DFT results

- amorphous InGaZnO4, O atom (bonded to 1 In, 1 Ga and 1 Zn; 3.38 Å from the defect) at an O vacancy (charge 0; the missing O was bonded to 1 In and 2 Ga; nearest metals Ga at 1.9 Å, In at 2.2 Å, Ga at 3.0 Å, In at 3.0 Å and Zn at 3.5 Å): HSE06 on r²SCAN geometries (remark: such values missed their lab check; a learned potential made the glass; includes a lasting rearrangement of the glass; the sign means little, as η is near 1) quadrupole coupling C_Q of ¹⁷O -4.79 MHz
- amorphous Ga2O3, O atom (bonded to 3 Ga; 3.13 Å from the defect) at an O vacancy (charge 0; the missing O was bonded to 4 Ga; nearest metals Ga at 1.5 Å, Ga at 1.8 Å, Ga at 2.3 Å, Ga at 2.3 Å and Ga at 3.4 Å): r2SCAN (remark: such values missed their lab check; a learned potential made the glass) quadrupole coupling C_Q of ¹⁷O 4.88 MHz, field-gradient asymmetry η 0.07
- a-InZnO (In:Zn = 1:5), O atom (bonded to 1 In and 3 Zn; 3.47 Å from the defect) at interstitial H (charge -1; as H on metal; nearest metals Zn at 1.6 Å, Zn at 1.7 Å, Zn at 2.7 Å, Zn at 2.7 Å and Zn at 2.8 Å): HSE06 on r²SCAN geometries (remark: such values missed their lab check; a learned potential made the glass; usually not the lowest form at this charge) quadrupole coupling C_Q of ¹⁷O -2.30 MHz
- amorphous In-Ga-Zn oxide (In:Ga:Zn = 2:2:1), O atom (bonded to 3 In and 1 Ga; to 1 In, 1 Ga and 1 Zn without the defect; 2.49 Å from the defect) at interstitial H (charge -1; as H on metal; nearest metals Ga at 1.8 Å, Zn at 1.9 Å, In at 2.0 Å, Ga at 3.3 Å and Zn at 3.7 Å): r2SCAN (remark: such values missed their lab check; a learned potential made the glass; usually not the lowest form at this charge) quadrupole coupling C_Q of ¹⁷O -3.11 MHz, field-gradient asymmetry η 0.51
- a-InGaZnO (In:Ga:Zn = 2:1:1), O atom (bonded to 1 In and 2 Ga; 3.93 Å from the defect) at an O vacancy (charge 0; the missing O was bonded to 1 In, 1 Ga and 1 Zn; nearest metals Ga at 1.5 Å, In at 1.9 Å, Zn at 2.5 Å, Ga at 3.4 Å and Zn at 3.5 Å): LAK on r²SCAN geometries (remark: such values missed their lab check; a learned potential made the glass) quadrupole coupling C_Q of ¹⁷O 4.75 MHz
- amorphous In-Ga oxide (In:Ga = 1:1), O atom (bonded to 2 In and 1 Ga at 1.84 to 2.25 Å), defect-free, quenched sample 4: r²SCAN with semicore states (remark: such values missed their lab check; a learned potential made the glass) quadrupole coupling C_Q of ¹⁷O 5.61 MHz
- a-InZnO (In:Zn = 1:1), O atom (bonded to 1 In and 2 Zn; 3.86 Å from the defect) at interstitial H (charge -1; as H on metal; nearest metals Zn at 1.7 Å, Zn at 1.8 Å, In at 2.2 Å, Zn at 3.3 Å and Zn at 3.3 Å): HSE06 on r²SCAN geometries (remark: such values missed their lab check; a learned potential made the glass; usually not the lowest form at this charge; includes a lasting rearrangement of the glass) quadrupole coupling C_Q of ¹⁷O 4.25 MHz